Computed values

Task: estimate the r²SCAN result for Mg2ZnCu3 (R-3m).
Answer: resistivity at 300 K 4.9 μΩ cm

Q: What does MACE-MPA-0 (machine-learned potential) give for MgW4AlC2 (P-6m2)?
A: The formation energy is 0.10 eV/atom.

Q: What does GGA-PBEsol give for Pb<sub>2</sub>Sn<sub>2</sub>Se<sub>2</sub>STe (Cm, no. 8) (under biaxial strain of +3% in the (001) plane) (remark: doubtful: the gap is so narrow that the bands may be crossed or inverted)?
A: The calculated band gap is 0.02 eV.

Task: estimate the HSE result for VPd<sub>2</sub>Cu (P4/mmm, no. 123) (remark: doubtful: it includes the strain energy of another functional's geometry).
Answer: formation energy -0.24 eV/atom

Task: estimate the HSE result for AgAl2B6 (P6/mmm).
Answer: formation energy 0.22 eV/atom

Task: estimate the GGA-PBEsol result for potassium tellurate(VI) (I4/mmm, no. 139).
Answer: static dielectric constant 14.4

Task: estimate the HSE result for YRhInAl<sub>4</sub> (P4/mmm, no. 123) (remark: doubtful: it includes the strain energy of another functional's geometry).
Answer: formation energy -0.72 eV/atom

Task: estimate the GGA-PBEsol result for Ag<sub>2</sub>Pb<sub>2</sub>BrCl<sub>5</sub> (Cm, no. 8).
Answer: mean electronic relative permittivity 4.068 and long-wavelength refractive index (mean over directions) 2.017

Task: estimate the LDA+U result for Na3TiCo2O6 (C2/m).
Answer: largest spin moment on one atom 2.870 μB

Task: estimate the TASK result for PbB<sub>2</sub>ZrO<sub>6</sub> (R-3, no. 148).
Answer: calculated band gap 5.36 eV

Q: What does HSEsol give for MgPdCuGa (F-43m, no. 216)?
A: The density of states within about 0.2 eV of the Fermi level is 0.244 states/eV per atom and the mean Fermi velocity is 13.40 10⁵ m/s.

Task: estimate the HSE result for ditungsten nitride (P6<sub>3</sub>/mmc, no. 194).
Answer: formation energy -0.17 eV/atom
When W2N (Fm-3m) is measured, the formation enthalpy is -17 kcal/mol (298 K).

Task: estimate the WC result for NiCu<sub>2</sub>Al (I4/mmm, no. 139).
Answer: volume 11.7 Å³/atom

Task: estimate the HSE result for Li<sub>2</sub>AlInSeS<sub>3</sub> (P1, no. 1).
Answer: calculated band gap 3.77 eV

Q: What does r²SCAN give for CuInSiS<sub>4</sub> (I-4, no. 82)?
A: The volume is 21.8 Å³/atom.

Q: What does GGA-PBEsol give for In<sub>3</sub>Ga<sub>2</sub>Al<sub>2</sub>Sb<sub>7</sub> (I-4m2, no. 119)?
A: The volume is 31.2 Å³/atom.

Task: estimate the r²SCAN result for MgCd<sub>2</sub>WO<sub>6</sub> (R3, no. 146) (at 5 gigapascals).
Answer: change in volume -3.313 %

Task: estimate the r²SCAN+D3(BJ) result for W<sub>3</sub>MoS<sub>4</sub>Te<sub>4</sub> (P3m1, no. 156).
Answer: lowest optical phonon at the zone centre (negative if imaginary) 15.53 cm⁻¹

Task: estimate the r²SCAN+SOC result for FeIr<sub>7</sub> (Fm-3m, no. 225) (remark: not the ground state).
Answer: magnetic moment 0.55 μB/atom

Q: What does r²SCAN give for CsKIn<sub>2</sub>Cl<sub>6</sub> (R3, no. 146)?
A: The formation energy is -1.69 eV/atom.

Task: estimate the HISS result for FeIn<sub>3</sub> (P4<sub>2</sub>/mnm, no. 136) (same cell size and shape as RuIn<sub>3</sub>).
Answer: calculated band gap 0.00 eV

Task: estimate the GAM result for GaAlAsSb (Pmm2) (at 1.5 GPa).
Answer: volume 26.9 Å³/atom

Q: What does GGA-PBEsol give for ScSbS<sub>2</sub> (P1, no. 1) (remark: without LO-TO splitting)?
A: The highest zone-center phonon is 340 cm-1.

Q: What does r²SCAN give for Ba<sub>3</sub>SrAu<sub>2</sub>O<sub>4</sub>I<sub>2</sub> (Cm, no. 8)?
A: The mean distance from Ba to its 3 nearest neighbours is 2.583 Å and the mean distance from Sr to its 3 nearest neighbours is 2.470 Å.

Task: estimate the GGA-PBEsol result for TiPd (P4/nmm, no. 129) (remark: doubtful: the average over energy may be far from the value at the Fermi level itself, and can even change the other way).
Answer: density of states within about 0.2 eV of the Fermi level 1.045 states/eV per atom

Q: What does r²SCAN give for RuO2 (P42/mnm) (+1.8% shear strain between [110] and [001])?
A: The electron-phonon coupling constant λ is 0.630 and the electrons' mean free path at 300 K is 5.419 nm.

Task: estimate the r²SCAN result for Cr<sub>2</sub>NiAu<sub>3</sub>Pd<sub>2</sub> (Fmmm, no. 69).
Answer: formation energy -0.07 eV/atom

Task: estimate the GGA-PBEsol result for NiWF<sub>6</sub> (R-3, no. 148).
Answer: shear modulus (Hill average) 20.45 GPa, Young's modulus (Hill average) 49.72 GPa, elastic constant C11 46.65 GPa, elastic constant C12 5.03 GPa, elastic constant C13 27.69 GPa and elastic constant C33 78.82 GPa

Q: What does r²SCAN give for ZnMoF<sub>6</sub> (R-3, no. 148)?
A: The magnetic moment is 0.25 μB/atom.

Task: estimate the mBJ result for Be3ZnS3Se (P3m1).
Answer: electron effective mass 0.51 m_e

Q: What does LDA give for Ba<sub>2</sub>SH<sub>2</sub> (P-3m1, no. 164)?
A: The calculated band gap is 1.82 eV.

Q: What does r²SCAN+D3(BJ) give for Mo<sub>2</sub>VC<sub>2</sub> (R-3m, no. 166)?
A: The volume is 10.9 Å³/atom.